Simulation summary

AuScZnZr [Pmm2, no. 25]
functional: r2SCAN
avg. Bader charge (Sc): 1.55 e
avg. Bader charge (Zr): 1.26 e
avg. Bader charge (Au): -1.69 e
avg. Bader charge (Zn): -1.13 e

K4NpS5 [I4/m]
functional: r2SCAN+rVV10
avg. Bader charge (K): 0.80 e
avg. Bader charge (Np): 2.03 e
avg. Bader charge (S): -1.05 e